Computed values

Q: What does PBE0 give for O3-ScNaO2?
A: The bandgap calculated with the PBE0 hybrid functional is 6.58 eV.

Task: estimate the PBE0 result for BeCdF4 [#141].
Answer: bandgap calculated with the PBE0 hybrid functional 8.16 eV